Simulation summary

Calculations on ScIr4CuGa2 (P4/mmm, #123) with r²SCAN yield a Sc 3d PDOS per atom integrated over occupied states of 1.9, an EF-referenced center of mass of the occupied Sc 3d partial DOS of -3.09 eV, an Ir 5d PDOS per atom integrated over occupied states of 8.1, an EF-referenced center of mass of the occupied Ir 5d partial DOS of -2.85 eV, a Cu 3d PDOS per atom integrated over occupied states of 9.7 and an EF-referenced center of mass of the occupied Cu 3d partial DOS of -2.70 eV.
Calculations on Cs3RbAu6S5 (P31m) with r²SCAN+rVV10 yield a Cs 5p PDOS per atom integrated over occupied states of 6.0, a Cs 5p-band center vs. VBM (occupied states) of -8.17 eV, a Rb 4p PDOS per atom integrated over occupied states of 6.0, a Rb 4p-band center vs. VBM (occupied states) of -10.54 eV, an Au 5d PDOS per atom integrated over occupied states of 9.6 and an Au 5d-band center vs. VBM (occupied states) of -3.12 eV.
With r²SCAN+rVV10, we obtain for FrCl3 (Pnma, #62) a Cl 3p PDOS per atom integrated over occupied states of 5.3 and a Cl 3p-band center vs. VBM (occupied states) of -1.75 eV.
With r²SCAN+rVV10, we obtain for NaIn5Se8 (P-42m, #111) an In 5s PDOS per atom integrated over occupied states of 1.0, an In 5s-band center vs. VBM (occupied states) of -6.08 eV, an In 5p PDOS per atom integrated over occupied states of 1.6, a Se 4p PDOS per atom integrated over occupied states of 4.6 and a Se 4p-band center vs. VBM (occupied states) of -2.31 eV.
Calculations on Na3Ho2ErS6 (C2/m, #12) with r²SCAN yield a Ho 5d PDOS per atom integrated over occupied states of 1.8, an Er 5d PDOS per atom integrated over occupied states of 1.8, a S 3p PDOS per atom integrated over occupied states of 4.9 and a S 3p-band center vs. VBM (occupied states) of -1.59 eV.
Calculations on W3Al4Ge2 (C2, #5) with r²SCAN yield a W 5d PDOS per atom integrated over occupied states of 5.3, an EF-referenced center of mass of the occupied W 5d partial DOS of -2.47 eV, an Al 3p PDOS per atom integrated over occupied states of 2.1, an EF-referenced center of mass of the occupied Al 3p partial DOS of -4.09 eV, a Ge 4s PDOS per atom integrated over occupied states of 1.2 and an EF-referenced center of mass of the occupied Ge 4s partial DOS of -9.12 eV.
Calculations on Ba2BiRuO6 (Fm-3m, #225) with r²SCAN yield a Ba 5p PDOS per atom integrated over occupied states of 5.9, a Ba 5p-band center vs. VBM (occupied states) of -12.18 eV, a Bi 6s PDOS per atom integrated over occupied states of 1.7, a Bi 6s-band center vs. VBM (occupied states) of -8.41 eV, a Bi 6p PDOS per atom integrated over occupied states of 1.2 and a Bi 6p-band center vs. VBM (occupied states) of -5.13 eV.
With r²SCAN+U, we obtain for BaYb2CoO5 (Pnma, #62) a Ba 5p PDOS per atom integrated over occupied states of 5.8, a Ba 5p-band center vs. VBM (occupied states) of -11.86 eV, an Yb 5d PDOS per atom integrated over occupied states of 1.2, an Yb 5d-band center vs. VBM (occupied states) of -3.60 eV, an Yb 4f PDOS per atom integrated over occupied states of 13.1 and an Yb 4f-band center vs. VBM (occupied states) of -1.82 eV.
Calculations on LaCr(AsO4)2 (P-3m1, #164) with r²SCAN+U yield a La 5d PDOS per atom integrated over occupied states of 1.0, a La 5d-band center vs. VBM (occupied states) of -3.02 eV, a La 4f PDOS per atom integrated over occupied states of 0.2, a La 4f-band center vs. VBM (occupied states) of -2.14 eV, a Cr 3d PDOS per atom integrated over occupied states of 4.0 and a Cr 3d-band center vs. VBM (occupied states) of -2.10 eV.
With r²SCAN, we obtain for CaMnB4 (Pbam, #55) a Mn 3d PDOS per atom integrated over occupied states of 5.6, an EF-referenced center of mass of the occupied Mn 3d partial DOS of -3.10 eV, a B 2p PDOS per atom integrated over occupied states of 2.7 and an EF-referenced center of mass of the occupied B 2p partial DOS of -4.27 eV.
Calculations on Fe3Ni6Rh (P21/m, #11) with r²SCAN yield a Fe 3d PDOS per atom integrated over occupied states of 6.6, an EF-referenced center of mass of the occupied Fe 3d partial DOS of -3.33 eV, a Ni 3d PDOS per atom integrated over occupied states of 8.8, an EF-referenced center of mass of the occupied Ni 3d partial DOS of -2.43 eV, a Rh 4d PDOS per atom integrated over occupied states of 8.4 and an EF-referenced center of mass of the occupied Rh 4d partial DOS of -3.30 eV.
With r²SCAN, we obtain for LaInO3 (lanthanum indate) (R-3c, #167) a La 5d PDOS per atom integrated over occupied states of 1.2, a La 5d-band center vs. VBM (occupied states) of -2.14 eV, a La 4f PDOS per atom integrated over occupied states of 0.2, a La 4f-band center vs. VBM (occupied states) of -1.45 eV, an In 5s PDOS per atom integrated over occupied states of 0.5 and an In 5s-band center vs. VBM (occupied states) of -4.84 eV.
With r²SCAN, we obtain for Pd2Au3In (Fddd, #70) a Pd 4d PDOS per atom integrated over occupied states of 9.4, an EF-referenced center of mass of the occupied Pd 4d partial DOS of -2.51 eV, an Au 5d PDOS per atom integrated over occupied states of 9.7, an EF-referenced center of mass of the occupied Au 5d partial DOS of -4.54 eV, an In 5s PDOS per atom integrated over occupied states of 1.2 and an EF-referenced center of mass of the occupied In 5s partial DOS of -6.47 eV.
With r²SCAN, we obtain for YCo2Sb2 (P4/nmm, #129) an Y 4d PDOS per atom integrated over occupied states of 2.2, an EF-referenced center of mass of the occupied Y 4d partial DOS of -2.61 eV, a Co 3d PDOS per atom integrated over occupied states of 8.1, an EF-referenced center of mass of the occupied Co 3d partial DOS of -1.62 eV, a Sb 5s PDOS per atom integrated over occupied states of 1.5 and an EF-referenced center of mass of the occupied Sb 5s partial DOS of -10.34 eV.
Calculations on Cd4GeSe6 (Cc) with r²SCAN+rVV10 yield a Cd 4d PDOS per atom integrated over occupied states of 10, a Cd 4d-band center vs. VBM (occupied states) of -7.89 eV, a Ge 4s PDOS per atom integrated over occupied states of 1.3, a Ge 4s-band center vs. VBM (occupied states) of -9.57 eV, a Ge 4p PDOS per atom integrated over occupied states of 2.3 and a Se 4p PDOS per atom integrated over occupied states of 4.9.
Calculations on V2Fe3Pt4 (C2/m) with r²SCAN yield a V 3d PDOS per atom integrated over occupied states of 3.9, an EF-referenced center of mass of the occupied V 3d partial DOS of -2.05 eV, a Fe 3d PDOS per atom integrated over occupied states of 6.6, an EF-referenced center of mass of the occupied Fe 3d partial DOS of -3.30 eV, a Pt 5d PDOS per atom integrated over occupied states of 9.0 and an EF-referenced center of mass of the occupied Pt 5d partial DOS of -4.03 eV.